Calculations on weberite-type La₃TaO₇ (Cmcm) (-1% axial strain in the [100] direction) with DFT (r2SCAN) yield a computed band gap of 3.99 eV. As measured, unstrained La3TaO7 (orthorhombic weberite, Cmcm) has a band gap of 4.6 eV. Calculations on Hg1 Sc8 Zn1 Zr2 (I4/mmm) with HSE12s yield a computed band gap of 0.00 eV. With HISS, we obtain for C1 Hf1 Nb1 S1 (P6̄m2) a computed band gap of 0.00 eV. With GW (G0W0@PBE), we obtain for C1 N1 Na1 O1 (R3m) a computed band gap of 7.69 eV. With HISS, we obtain for Ga2 S3 Te1 Tl2 (P3m1) (under 0.5 GPa) a computed band gap of 0.92 eV. With MN15-L, we obtain for Ag1 Sc1 Te2 (P4̄m2) a computed band gap of 1.54 eV. With EV93, we obtain for HgZn3S4 (P-43m) a computed band gap of 1.91 eV. With evGW0@PBEsol, we obtain for Bi1 Ga2 Sb1 Se4 Te2 (Cm) (using the In₂BiSbSe₄Te₂ cell parameters) (remark: doubtful: the gap is so narrow that the bands may be crossed or inverted) a computed band gap of 0.06 eV.